Calculations on tin at the gallium position (4-fold site) in Ga$_{2}$Rh$_{2}$Y in Cmme (site fraction 1/12) with r2SCAN+SOC (remark: doubtful: it includes the strain energy of another functional's geometry) yield a substitution energy of 0.4 eV.